First-principles data

crystal; symmetry; case; functional; unit-cell parameter a [Å]; cell parameter along the b axis [Å]; length of lattice vector c [Å]; ρ [g/cm3]; mean nearest-neighbor separation [Å]; shortest bond length from In to its first coordination sphere [Å]
In2GaAlO6; No. 8; under biaxial strain of +2% in the (001) plane; PBEsol; 12.38; 3.189; 6.309; 5.883; 1.948; 2.007